Compound  Case  Method  Remark  Stable defect charge from VBM to CBM of amorphous InGaZnO4 [e]
Al replacing Ga, with added H, close to the interface of the a-SiO2/a-InGaZnO4 heterostructure, model no. 2  distance from interface 1 into the amorphous InGaZnO4: 4.1 Å  DFT-r2SCAN  one site in one model; shallow levels aren't counted  1
Si-on-Ga substitutional defect near the amorphous Al2O3/amorphous InGaZnO4 heterointerface  distance from interface 1 into the amorphous InGaZnO4: 2.1 Å  HISS  one site in one model; shallow levels aren't counted  1
V_O–La complex (2 La in place of 2 Hf adjacent to the vacancy) near the HfO2/InGaZnO4 interface (both amorphous)  distance from interface 1 into the amorphous HfO2: 0.0 Å  HISS  one site in one model; shallow levels aren't counted; includes a wider rearrangement of the stack  0.00